Calculated properties

Cd-doped antipolar orthorhombic Pbca Hf0.5Zr0.5O2 with 9.38% Cd on the cation sites and 4.69% charge-compensating O vacancies on the O sites, stress-free, one quasi-random Zr15Hf14Cd3O61 cell / PBEsol (remark: not checked against measurements; the polar phase is strongly distorted; a more distorted form of the stress-free polar phase is lower) / energy above the polar orthorhombic phase (Pca2_1) -25.2 meV per formula unit
monoclinic (P21/c) Hf0.5Zr0.5O2 where Gd and Sc occupy 6.25% and 6.25% of the cation sites and compensating vacancies occupy 3.12% of the O sites, stress-free, one quasi-random Hf14Zr14Gd2Sc2O62 cell / r2SCAN (remark: not checked against measurements; the polar phase is strongly distorted) / energy above the polar orthorhombic phase (Pca2_1) -33.7 meV per formula unit
monoclinic (P21/c) Hf0.5Zr0.5O2 with La on 6.25% of the cation sites and F on 3.12% of the anion sites, stress-free, one quasi-random Hf15Zr15La2O62F2 cell / r2SCAN (remark: not checked against measurements) / energy above the polar orthorhombic phase (Pca2_1) -37.6 meV per formula unit
P21/c Hf0.25Zr0.75O2, stress-free, one quasi-random Zr24Hf8O64 cell / r2SCAN+rVV10 (remark: not checked against measurements) / energy above the polar orthorhombic phase (Pca2_1) -36.4 meV per formula unit
aluminum–silicon co-doped tetragonal Hf0.5Zr0.5O2 (P42/nmc), on 6.25% and 3.12% of cation sites respectively, with 1.56% of O sites vacant as compensation, stress-free, one quasi-random Zr15Hf14Al2SiO63 cell / r2SCAN+rVV10 (remark: this method missed its lab check; the polar phase is strongly distorted; the tetragonal cell is distorted, and is tetragonal only on average) / energy above the polar orthorhombic phase (Pca2_1) -37.6 meV per formula unit
monoclinic P21/c HfO2 doped with 25% Zr on the cation sites, stress-free, one quasi-random Hf24Zr8O64 cell / LDA (remark: not checked against measurements) / energy above the polar orthorhombic phase (Pca2_1) -46.8 meV per formula unit
antipolar Pbca-ZrO2 with 18.8% of the host cations replaced by cerium, stress-free, one quasi-random Zr26Ce6O64 cell / HSE06 on r2SCAN+rVV10 geometries (remark: not checked against measurements) / energy above the polar orthorhombic phase (Pca2_1) 5.6 meV per formula unit
antipolar orthorhombic (Pbca) HfO2 with Ga on 12.5% of the cation sites and Ta on 12.5% of the cation sites, stress-free, one quasi-random Hf24Ga4Ta4O64 cell / r2SCAN+rVV10 (remark: not checked against measurements) / energy above the polar orthorhombic phase (Pca2_1) 7.9 meV per formula unit
monoclinic (P21/c) HfO2 where La and Al occupy 6.25% and 6.25% of the cation sites and compensating vacancies occupy 3.12% of the O sites, stress-free, one quasi-random Hf28La2Al2O62 cell / HSE06 on r2SCAN+rVV10 geometries (remark: not checked against measurements; the polar phase is strongly distorted) / energy above the polar orthorhombic phase (Pca2_1) -39.2 meV per formula unit
HfO2 in the orthorhombic Pbcn structure, stress-free / RPA@r2SCAN on r2SCAN+rVV10 geometries (remark: not checked against measurements) / energy above the polar orthorhombic phase (Pca2_1) 63.9 meV per formula unit
antipolar orthorhombic Hf0.5Zr0.5O2 (Pbca) with 12.5 cat.% Y, 6.25 cat.% Ce and charge-compensating oxygen vacancies (3.12% of O sites), stress-free, one quasi-random Hf13Zr13Y4Ce2O62 cell / PBEsol (remark: not checked against measurements; the polar phase is strongly distorted; a more distorted form of the stress-free polar phase is lower) / energy above the polar orthorhombic phase (Pca2_1) 7.5 meV per formula unit